Crystal	Case	Functional	Remark	Initial-state Ga 1s binding-energy shift (relative to its element's mean in the defect-free film) [eV]	Initial-state Ga 1s binding-energy shift (relative to the same atom without the defect) [eV]
a-GaZnO (Ga:Zn = 2:1)	Ga atom (bonded to 5 O; 3.51 Å from the defect) at an O vacancy (charge +2; the missing O was bonded to 3 Ga and 1 Zn; nearest metals Ga at 2.4 Å, Ga at 2.4 Å, Ga at 2.5 Å, Zn at 2.7 Å and Zn at 3.0 Å)	r²SCAN	not checked against measurements; a learned potential made the glass; includes a lasting rearrangement of the glass; without the cell's charged background, about 0.2 eV higher per unit of positive charge; with the core hole its sign may differ	0.20	0.18
a-GaZnO (Ga:Zn = 1:1)	Ga atom (bonded to 4 O; 3.78 Å from the defect) at an O vacancy holding one H (charge +1; as H on metal; the missing O was bonded to 2 Ga and 1 Zn; nearest metals Ga at 1.8 Å, Zn at 2.1 Å, Ga at 2.8 Å, Zn at 2.9 Å and Ga at 3.2 Å)	r²SCAN	not checked against measurements; a learned potential made the glass; without the cell's charged background, about 0.2 eV higher per unit of positive charge; with the core hole its sign may differ	0.07	0.03
amorphous Ga-Zn oxide (Ga:Zn = 5:1)	Ga atom (bonded to 5 O; 2.05 Å from the defect) at an O vacancy (charge 0; the missing O was bonded to 3 Ga and 1 Zn; nearest metals Ga at 1.6 Å, Ga at 1.8 Å, Ga at 2.1 Å, Zn at 2.7 Å and Ga at 3.5 Å)	r²SCAN	not checked against measurements; a learned potential made the glass; with the core hole its sign may differ	0.37	0.30
a-InGaZnO (In:Ga:Zn = 1:4:1)	Ga atom (bonded to 4 O; 3.65 Å from the defect) at an O vacancy holding two H (charge +2; as one H on metal and a hydroxyl; the missing O was bonded to 1 In, 1 Ga and 1 Zn; nearest metals Ga at 2.1 Å, Zn at 2.2 Å, In at 2.7 Å, Ga at 2.8 Å and Zn at 3.1 Å)	r²SCAN	not checked against measurements; a learned potential made the glass; without the cell's charged background, about 0.2 eV higher per unit of positive charge; with the core hole its sign may differ	-0.08	0.06
underdense amorphous InGaZnO4 of density 5.24 g/cm³	Ga atom (bonded to 4 O; 2.85 Å from the defect) at an O vacancy with one H 2.8 Å away (charge -1; as H on metal; the missing O was bonded to 2 Ga and 2 Zn; the metals nearest to the vacant site are Ga at 1.5 Å, Ga at 1.6 Å, Zn at 2.5 Å, Zn at 2.8 Å and Ga at 3.6 Å)	r²SCAN	not checked against measurements; a learned potential made the glass; metals trap two of the electrons, and in HSE06 such forms are almost never as stable as charge +1; without the cell's charged background, about 0.2 eV higher per unit of positive charge; with the core hole its sign may differ	-0.02	-0.09
a-InGaO (In:Ga = 1:1)	Ga atom (bonded to 4 O; to 5 O without the defect; 3.98 Å from the defect) at an O vacancy with one H 3.0 Å away (charge +1; as H on metal; the missing O was bonded to 2 In and 2 Ga; the metals nearest to the vacant site are In at 2.2 Å, Ga at 2.4 Å, Ga at 2.4 Å, In at 2.8 Å and Ga at 3.4 Å)	r²SCAN	not checked against measurements; a learned potential made the glass; without the cell's charged background, about 0.2 eV higher per unit of positive charge; with the core hole its sign may differ	0.32	0.18
a-InGaZnO (In:Ga:Zn = 3:2:1)	Ga atom (bonded to 4 O; 3.24 Å from the defect) at an O vacancy (charge 0; the missing O was bonded to 1 In, 1 Ga and 1 Zn; nearest metals Zn at 1.6 Å, Ga at 1.6 Å, In at 2.2 Å, Ga at 3.2 Å and Ga at 3.7 Å)	r²SCAN	not checked against measurements; a learned potential made the glass; with the core hole its sign may differ	0.04	-0.24
a-InGaO (In:Ga = 1:2)	Ga atom (bonded to 5 O; 3.50 Å from the defect) at interstitial H (charge -1; as H on metal; nearest metals Ga at 1.8 Å, In at 2.1 Å, In at 2.4 Å, In at 3.3 Å and Ga at 3.5 Å)	r²SCAN	not checked against measurements; a learned potential made the glass; usually not the lowest form at this charge; includes a lasting rearrangement of the glass; without the cell's charged background, about 0.2 eV higher per unit of positive charge; with the core hole its sign may differ	-0.53	-0.08
amorphous In-Ga-Zn oxide (In:Ga:Zn = 1:3:6)	Ga atom (bonded to 4 O; 3.55 Å from the defect) at interstitial H (charge +1; as a hydroxyl; nearest metals Ga at 2.2 Å, Zn at 2.3 Å, Zn at 2.3 Å, Zn at 2.7 Å and Zn at 2.8 Å)	r²SCAN	not checked against measurements; a learned potential made the glass; includes a lasting rearrangement of the glass; without the cell's charged background, about 0.2 eV higher per unit of positive charge; with the core hole its sign may differ	0.20	-0.14